Computed values

Task: estimate the B3LYP-D4/C-PCM with no outer waters result for [Ag(C3H4N2)(H2O)3]+ (solvent: water) (roughly tetrahedral, singlet, ligand bound by 1 ring N, protonated at ring N; ligand, in any protonation state: pyrazole).
Answer: harmonic frequency of the highest-energy normal mode 3843 cm-1

Task: estimate the ωB97X-D3(BJ) result for the transition state of the gas-phase ligand exchange CoCp2 + AlH3 → CoHCp + AlH2Cp (doublet path, step 1 of 2).
Answer: absolute value of the imaginary frequency 304 cm-1, bond length d_Co–Al of the additional bond between the two reacting species 2.89 Å, Mayer bond order (MBO) of the additional Co–Al bond linking the reactants 0.15, Σq_Hirshfeld (atoms of reactant 1) 0.26 e and net spin population on the first reactant fragment 0.99

Task: estimate the r2SCAN meta-GGA result for an O atom (bonded to 2 In and 2 Ga; 2.56 Å from the defect) at an O vacancy holding one H (charge +1; as H on metal; the missing O was bonded to 1 In and 2 Ga; nearest metals Ga at 1.9 Å, In at 2.5 Å, Ga at 2.9 Å, Ga at 2.9 Å and Ga at 3.3 Å) in a-InGaZnO (In:Ga:Zn = 1:4:1) (remark: such values missed their lab check; a learned potential made the glass; the sign means little, as η is near 1).
Answer: NQCC C_Q for ¹⁷O -2.85 MHz and EFG asymmetry parameter η 0.93

Q: What does rev-vdW-DF2 give for Ru(PF3)5* → Ru(PF3)4* + PF3* on Ru(0001) precovered with 3.8 N atoms/nm² (cell cross-section 1.59 nm^2) (remark: this method missed its lab check on clean surfaces' barriers; an adsorbed state may be short-lived; the barrier may be too high, as the path starts above the reactants' lowest state; further bonds break past the saddle)?
A: The transition-state energy relative to the separately adsorbed products is 3.20 eV.

Task: estimate the r2SCAN meta-GGA result for O-vacancy defect near the interface of an amorphous HfO2 film on amorphous InGaZnO4 (6.7 Å into the amorphous InGaZnO4 from interface 2, total charge 0, reaction: the O vacancy + H2 → 2 H on its cations) (remark: one path at one site in one model; may include a change elsewhere in the stack; the products have a lower arrangement; not checked against measurements).
Answer: energy change from the isolated neutral site and gaseous H2 to the final state 0.32 eV

Task: estimate the ωB97M-V//ωB97X-D3(BJ) result for the gas-phase dissociative ionization e⁻ + PH2(OEt) → PH2⁺ + OEt + 2 e⁻ (remark: not checked against measurements; a structure keeps a stray imaginary mode).
Answer: 0 K thermochemical limit for the reaction 13.05 eV

Q: What does DFT (PBEsol) give for Na interstitial migration in theta-Al2O3 [C2/m] (path: the lowest for long-range travel along one line, charge +1) (remark: not checked against measurements)?
A: The barrier height for migration is 0.31 eV.

Task: estimate the PBE0-D3(BJ)//ωB97X-D3(BJ) result for the gas-phase dissociative electron attachment e⁻ + Si(NH2)(NMe2) → Si(NH2)⁻ + NMe2 (remark: not checked against measurements; a ground state's spin is unsure).
Answer: 0 K thermochemical limit for the reaction 3.48 eV

Q: What does RPA+rSE@PBEsol//r2SCAN+rVV10 give for H2O on β-Ga2O3(010) with a fluorinated surface of 2.9 terminal and 8.7 bridging F per nm² (molecular adsorbate, areal density 0.73 nm⁻²) (remark: not checked against measurements; the surface is metastable, as it has a lower form)?
A: The Ead (negative values indicate attraction to the surface) is -1.59 eV.

Q: What does HSE06 hybrid DFT give for B-site Cu in cubic BAs [F-43m] (remark: this method missed its lab check)?
A: The highest stable charge state is 1 e and the lowest stable charge state is -2 e.

Task: estimate the HSE06 on r2SCAN geometries result for a Ga atom (bonded to 4 O at 1.82 to 1.88 Å) in a-InGaZnO (In:Ga:Zn = 2:1:3) (pristine, quenched model 1) (remark: such values missed their lab check; a learned potential made the glass).
Answer: quadrupole interaction constant C_Q of the ⁷¹Ga nucleus 15.9 MHz

Q: What does PBEsol ΔSCF on r2SCAN+rVV10 geometries give for a surface Ti atom (bonded to 5 O, and to Cl of the adsorbate; 1.6 Å below the adsorbate-free surface's top heavy atom) beside the adsorbed product of the step O-H* + TiCl4 → O-TiCl3* + HCl on hydroxylated anatase TiO2(001) surface (4.7 terminal OH/nm²) (0.78 nm⁻² coverage) (remark: its lab check passed, but had no case like this; the real surface's full reconstruction is left out; the product may have lower forms; less sure for a transition metal in a compound)?
A: The Ti 2p3/2 core-level shift with respect to the substrate line is -0.05 eV.

Task: estimate the r2SCAN meta-GGA result for one N atom replacing one O atom in a-InGaZnO4 at a reduced density of 4.75 g/cm³ (site: O, original bonds: O–In 2.11 Å, O–In 2.14 Å, O–In 2.26 Å) (remark: a learned potential made the glass; not checked against measurements, and a related check on crystals missed; a single hole may be bound too weakly; one site in one model).
Answer: effective two-electron correlation energy (U_eff) 0.42 eV

Q: What does r2SCAN meta-GGA give for a Ga atom (bonded to 5 O; 3.62 Å from the defect) at interstitial H (charge -1; as a hydroxyl; nearest metals In at 2.6 Å, In at 2.7 Å, Ga at 2.9 Å, Ga at 3.0 Å and Ga at 3.2 Å) in amorphous indium-gallium oxide (1:2 In:Ga) (remark: not checked against measurements; a learned potential made the glass; metals trap two of the electrons, and in HSE06 such forms are almost never as stable as charge +1; includes a lasting rearrangement of the glass; without the cell's charged background, about 0.2 eV higher per unit of positive charge; with the core hole its sign may differ)?
A: The initial-state Ga 1s binding energy relative to the average for gallium in the defect-free film is -0.14 eV and the Ga 1s BE shift (initial state only, same atom, defective minus pristine) is -0.05 eV.

Task: estimate the r2SCAN+rVV10 result for a free-standing (100) slab of polar orthorhombic (Pca21) HfO2 with 6 cation layers (polar along c, each face carrying 2 HF per 25 Å² surface cell) (remark: not checked against measurements; sensitive to the arrangement of H; the k-mesh can miss a band edge).
Answer: EA (bulk band edge, mean of both faces) 2.60 eV

Task: estimate the r2SCAN+rVV10 result for a 4-atom Cu cluster on bare Si0.5Ge0.5(100), with buckled dimers (p(2×2)) (lowest-lying isomer found, unreacted with the support) (remark: this method missed its lab check).
Answer: island binding energy per atom with respect to well-separated adatoms (> 0 if bound) 0.42 eV, formation energy per atom with respect to bulk metal 0.64 eV, Eb/n relative to isolated gas-phase atoms (positive = bound) 3.50 eV and E_frag (2 + 2 atoms, fragments adsorbed) 0.63 eV